MgZrN2 (R-3m), (0001)-plane biaxial strain: -2% | GLLB-SC | theoretical band gap: 2.3 eV